[LAK on r2SCAN geometries] glassy InGaZnO₄, O atom (bonded to 1 Ga and 3 Zn; 2.62 Å from the defect) at interstitial H (charge +1; as a hydroxyl; nearest metals Ga at 2.3 Å, Ga at 2.4 Å, Zn at 2.6 Å, Zn at 2.6 Å and Ga at 2.9 Å) (remark: such values missed their lab check; a learned potential made the glass): ¹⁷O C_Q = -2.35 MHz
[PBEsol on HSE06 geometries] diamond cubic elemental silicon, Feᵢ-B_Si complex, charge +1, spin 2, about Cs symmetry, nucleus: Si with 4 Si at 2.36 to 2.42 Å and 1 Fe at 2.74 Å, 2.74 Å from the atom with the most spin (remark: the isotropic part lacks core polarization): isotropic hyperfine constant a(²⁹Si) = -4.83 MHz, silicon-29 dipolar hyperfine coupling constant (A∥ − A_iso)/2 = -0.65 MHz
[transition-state theory on RPBE//r2SCAN+rVV10] otherwise hydrogen-terminated 4H-SiC(0001̄) surface with steps one bilayer high, reaction CH3* + H* → CH4(g) (recombinative desorption) at an atom of a step's edge and a top atom bonded to it (Si-CH3 and C-H), surface supercell of 2.62 nm² (remark: r2SCAN+rVV10 missed its lab check on barriers): log10 of the rate constant in s⁻¹ at 1100 °C = 2.0, log10 of the rate constant in s⁻¹ at 1350 °C = 3.8, log10 of the rate constant in s⁻¹ at 1600 °C = 5.1
[scalar-relativistic PBE0] free pair of neutral oxygen and lead atoms, lowest-energy electronic solution found, vs. two non-interacting atoms (remark: not checked against measurements): interaction energy at a separation of 0.5 Å = 1040.8 eV, interaction energy at a separation of 0.6 Å = 581.4 eV, interaction energy at a separation of 0.7 Å = 338.6 eV, interaction energy at a separation of 0.8 Å = 204.2 eV
[scalar-relativistic CCSD(T)] free pair of neutral gold and mercury atoms, lowest-energy electronic solution found, vs. two non-interacting atoms (remark: not checked against measurements): interaction energy at a separation of 1.5 Å = 45.99 eV, interaction energy at a separation of 1.6 Å = 29.63 eV, interaction energy at a separation of 1.8 Å = 11.69 eV, interaction energy at a separation of 2 Å = 4.012 eV, interaction energy at a separation of 2.2 Å = 0.906 eV, interaction energy at a separation of 2.4 Å = -0.206 eV
[ωB97M-V/SMD//B3LYP-D4] aqueous-phase Si–N bond breaking by H₃PO₄ in silicon nitride modeled by the Si(NH₂)₂F-NHSiH₃ cluster, 6 additional explicit H₂O, etchant at 1 mol L⁻¹, associative reaction path (remark: this method missed its lab check): Gibbs free energy of association of the separated reactants into the reactant complex at 25 °C = -1.4 kJ/mol, ΔG‡(TS1) vs. separated reactants (Si–O formation, 25 °C) = -0.8 kJ/mol, Gibbs energy change from the separated reactants to the first intermediate (adduct) at 25 °C = -48.5 kJ/mol, Gibbs free energy of the second transition state (H transfer) relative to the separated reactants at 25 °C = -38.0 kJ/mol, ΔG(separated reactants → adduct Int2) at 25 °C = -73.6 kJ/mol, Gibbs energy ΔG of transition state 3 (silicon–oxygen bond formation) at 25 °C with respect to the reactants at infinite separation = -41.9 kJ/mol
[HSE06 (partly with r2SCAN force constants) + T-matrix] alpha-aluminum(III) oxide, La_Al center, charge-neutral defect, La displaced from the lattice site after relaxation (remark: not checked against measurements): phonon-scattering resonance frequency f_res = 3.5 THz
[r2SCAN+rVV10//rev-vdW-DF2] reaction Rh(C2H4)2(acac)* + H* → Rh(C2H4)2* + Hacac* on Rh(111), Hacac: acetylacetone (enol), acac: acetylacetonate (remark: the same calculation in rev-vdW-DF2 missed its lab check; only an estimate, as no saddle converged; the slab's lower magnetic state isn't used): ETS − EIS, with the reactants adsorbed separately as the initial state = 1.20 eV
[HSE06 on r2SCAN geometries] amorphous In-Ga-Zn oxide (In:Ga:Zn = 3:1:2), O atom (bonded to 1 In and 3 Zn; 3.78 Å from the defect) at interstitial H (charge -1; as H on metal; nearest metals Ga at 1.6 Å, In at 2.2 Å, Zn at 3.2 Å, Zn at 3.3 Å and Zn at 3.3 Å) (remark: such values missed their lab check; a learned potential made the glass; usually not the lowest form at this charge; the sign means little, as η is near 1): ¹⁷O C_Q = -3.05 MHz
[r2SCAN with HSE06 band edges] CuAu-ordered Ga₀.₅Al₀.₅As (space group P4̄m2), Hᵢ center, chemically ordered alloy (remark: a lower state may be missing): E(1+/1−) - E_VBM = 0.88 eV, E_CBM - E(1+/1−) = 0.97 eV
[r2SCAN-D4//ωB97X-D3(BJ)] the gas-phase dissociative ionization e⁻ + GaBr2I → GaBr2 + I⁺ + 2 e⁻ (remark: not checked against measurements): thermodynamic threshold (T = 0 K) = 13.19 eV
[CCSD(T)//ωB97X-D3(BJ)] process BHCl(g) + e⁻ → BCl(g) + H⁺(g) + 2e⁻ (remark: not checked against measurements): thermodynamic threshold (T = 0 K) = 16.17 eV
[r2SCAN ΔSCF on r2SCAN+rVV10 geometries] Si0.5Ge0.5(100)-(2×1), with one H on each dimer atom, Cl atom (bonded to Si of the surface) of reacted GeCl4 (split into Cl3Ge (on Ge) and Cl (on Si)), coverage 0.82 per nm² (remark: not checked against measurements; one random arrangement of the alloy; other products may be lower): Cl 2p3/2 binding energy shift relative to Cl bonded to Ge in gas-phase GeCl₄ = -2.69 eV, initial-state term of ΔEB(Cl 2p3/2) relative to Cl attached to Ge in GeCl₄ gas = -0.87 eV, final-state component ΔE_final of the Cl 2p3/2 shift from Cl bonded to Ge in GeCl₄ gas = -1.82 eV
[PBEsol on r2SCAN+rVV10 geometries] perovskite polymorph of LaAlO₃, C2/c phase, (001) film, biaxial strain of 0%, a ≤ b in pseudocubic notation (remark: not checked against measurements; its symmetry isn't settled): average oxygen Born charge along a = -2.45 e, avg. O Born effective charge (BEC, bb component) = -2.45 e, ⟨Z*cc⟩ of O = -2.46 e
[rev-vdW-DF2] Ru(CO) surface species on a RuAl(100) slab with aluminum termination: d_min(Ru–Al), adsorbate Ru to surface Al = 2.47 angstrom, nearest-neighbour distance from adsorbate Ru to surface Ru = 2.94 angstrom, intra-adsorbate Ru–C bond length = 1.90 angstrom, intra-adsorbate C–O bond length = 1.16 angstrom
[HSE06+rVV10 on r2SCAN+rVV10 geometries] one Nb adatom on free-standing monolayer h-BN with a four-atom hole (one N and its three neighbours) whose 6 rim atoms are replaced by O (remark: the same calculation in r2SCAN+rVV10 missed its lab check): −ΔE_ads at the most stable site, relative to the free atom = 0.77 eV, energy of the lowest-energy site referenced to the adatom on the pristine sheet = 0.15 eV
[HSE06] wurtzite GaN (space group P63mc), N on Ga's site, charge +3, spin 1/2, about Cs symmetry, nucleus: Ga with 4 N at 1.92 to 1.95 Å, 1.92 Å from the atom with the most spin, mean of 2 alike (remark: the isotropic part lacks core polarization): isotropic hyperfine parameter a(⁶⁹Ga) = -110 MHz, ⁶⁹Ga anisotropic hyperfine parameter b (A∥ = a + 2b) = -1.01 MHz
[transition-state theory on optB88-vdW//r2SCAN+rVV10] clean (110) facet of Mo, reaction Ti(NMe2)4 → Ti(NMe2)3* + NMe2* (Ti(NMe2)4 = tetrakis(dimethylamido)titanium), supercell area 1.12 nm², p_gas = 10 Pa (remark: r2SCAN+rVV10 missed its lab check on sticking probabilities; with estimated vibrations): log10 k_fwd (k_fwd in s⁻¹, adsorbed reactant) at 250 °C = 8.5
[PBE0-D3(BJ)/SMD//B3LYP-D4] the aqueous cleavage of the Al-N bond of Al(OH)2(H2O)-NHAl(OH)2(H2O) (a cluster model of AlN) by HCl, 3 further explicit waters, etchant at 1 mol/L, its parts already together, a path on which the metal first binds the new group (remark: this method missed its lab check; includes the metal's uptake of water; the metal may hold too few waters; forms with a further bridge, which can be much lower, were left out): Gibbs free energy of association of the separated reactants into the reactant complex at 25 °C = -32.8 kJ/mol, ΔG‡(TS1) vs. separated reactants (Al–Cl formation, 25 °C) = -11.5 kJ/mol, intermediate free energy referenced to the free reactants (bond not yet broken, entering group other than water bonded to the metal, 25 °C) = -17.2 kJ/mol, Gibbs free energy of TS2 (Al–N bond cleavage) relative to the separated reactants at 25 °C = 18.5 kJ/mol, ΔG of the product complex vs. separated reactants (25 °C) = -64.4 kJ/mol
[transition-state theory on rev-vdW-DF2//r2SCAN+rVV10] OH-terminated amorphous SiO₂ (4.1 OH nm⁻²), reaction O-H* + Ru(cymene)(chd) → O-Ru(cymene)(chd·H)* (Ru(cymene)(chd) = (1,3-cyclohexadiene)(p-cymene)ruthenium) at a full inhibitor layer of (dimethylamino)trimethylsilane (bound by SiMe3(NMe2) + H* → SiC3H9* + C2H7N; 2.8 per nm²), supercell area 1.45 nm², p_gas = 10 Pa (remark: not checked against measurements; a spectator ligand has slipped on or left its metal; one patch of a glass that a learned potential made; the product can fall back, so it assumes a further step that takes 1 s; the slab has a lower form; with estimated vibrations): log10 of the net rate per site in s⁻¹ at 150 °C, for this reaction in the absence of competing ones = -37.7, log10 of the net rate per site in s⁻¹ at 250 °C, for this reaction in the absence of competing ones = -33.6, log10 of the net rate per site in s⁻¹ at 350 °C, for this reaction in the absence of competing ones = -30.8
[ωB97X-D3(BJ)] gaseous MoOCl(OtBu), name: (tert-butoxo)chlorooxomolybdenum: unpaired spin population on chlorine from Hirshfeld analysis = 0.11, net spin population on the t-butoxy moiety from Hirshfeld partitioning = 0.10
[GGA-PBEsol] anatase TiO₂ co-doped with 1 Ca substituting for Ti and 2 interstitial H per 16 formula units, stress-free C2 structure, lowest-energy arrangement identified (remark: not checked against measurements): computed energy gap = 2.21 eV
[PBEsol + defect scattering theory] Mo₃Al₈ (space group C2/m), V_Al center, Al 4i site having Mo as its 1NN at 2.55 Å, cell setting with β = 101° (remark: not checked against measurements; only the initial slope, as a whole at.% may add far less; may not be converged with the cell's size): orientationally averaged specific residual resistivity (dilute limit) = 3890 μΩ cm per at.%
[HSE06] Ti-substituted Si site in an a-SiO₂ stack with TiN(001) electrodes on both sides and 1.7 more O per square nanometre, 2.1 Å from the outermost electrode layer at interface 1, site with 1 N + 3 O nearest neighbours, areal density 8.6×10¹³ cm⁻² (remark: one site in one model; only its sign was checked against measurements): ΔSBH for electrons (positive = increase in effective work function) = 0.24 eV
[rev-vdW-DF2//r2SCAN+rVV10] β-Si3N4(0001) with 6.0 NH2 and 6.0 NH per nm², etch step (*N)2(*NH)SiF + H2O(g) → (*N)2SiF(OH)···*NH2 (H2O adding across the Si-N back bond (to *NH); biaxially strained by -4%), 1.38 nm² cell (remark: not checked against measurements): adsorption energy ΔE_ads of the unreacted species (more negative = more strongly bound) = -0.42 eV, energy of the product state with respect to the non-interacting reactants = 0.69 eV
[harmonic transition-state theory on RPBE//rev-vdW-DF2] surface step cyclo[CH(SiH)CHCHCHCH]* → (Cp)* + SiH* on the Si-terminated C54-TiSi₂(111) surface (remark: the surface itself rearranges): base-10 logarithm of the per-site reverse rate constant in s⁻¹ at 300 °C and unit coverages = 8.4
[RPBE on rescaled r2SCAN geometries] titanium(III) nitride (space group Fm3̄m), unsupported 0.85-nm-thick nanosheet with (100) faces, made, conduction along [011] at 300 K, 4 atomic planes thick (remark: not checked against measurements): ballistic conductance per unit width = 13.9 G₀/nm, ballistic conductance per unit cross-sectional area = 1.26 ×10¹⁵ S/m², (G_bal/A)/(G_bal/A)_bulk = 1.02, conductivity relative to bulk at the same constant relaxation time = 0.864
[LDA + Kubo-Greenwood on PBEsol geometries] Co (space group P63/mmc), randomly placed interstitial O atoms, 6.2 per 100 lattice sites, begun with parallel moments, atoms at rest, averaged over directions, two spin channels in parallel (remark: not checked against measurements; spin mixing could raise it): ρ_res = 67.2 μΩ cm, ratio of residual resistivity ρ0 to defect content = 11 μΩ cm per % of sites
[r2SCAN+rVV10] polar orthorhombic (Pca21) ZrO2 with La on 6.25% of the cation sites, Gd on 6.25% of the cation sites and compensating vacancies on 3.12% of the O sites, stress-free, one quasi-random Zr28La2Gd2O62 cell (remark: the polar phase is strongly distorted): average Bader charge of La = 2.15 e, average Bader charge of Zr = 2.68 e, average Bader charge of Gd = 2.21 e, average Bader charge of O = -1.35 e
[r2SCAN+rVV10] HCl adsorbed on bare θ-TaN(0001), ending in Ta, coverage 1.12 per nm², intact (remark: this method missed its lab check; the surface is metastable, as it has a lower form; at best metastable, as a reacted form is lower in r2SCAN+rVV10): E_slab+ads − E_slab − E_ads,free = -0.40 eV
[r2SCAN on r2SCAN+rVV10 geometries] a vacancy of O at the 180° domain wall on (010) in polar orthorhombic (Pca21) HfO2, with the tetragonal pattern kept and the polar layers in register, charge +2, defect at (0.25, 0.75, 0.25) of the non-polar parent's cell, 3-fold O site, one defect per 53 Å² of wall (remark: not checked against measurements; the wall slides freely from some places; the wall is held partway through a step, so it depends on the defects' spacing; uncorrected for its images' field, which can attract the wall): energy of attraction between the defect and the domain wall (negative if they repel) = 0.522 eV
[B3LYP-D4/C-PCM] aqueous oxidation of the Si-Si bond of SiH3-SiH3 (a cluster model of silicon) by H2O2 with F⁻, +3 explicit H2O, [preassociated etchant] = 1 M, stepwise oxidation (remark: this method missed its lab check): free-energy increase ΔG at 25 °C between the two states identified by ωB97M-V as setting the barrier = 99.7 kJ/mol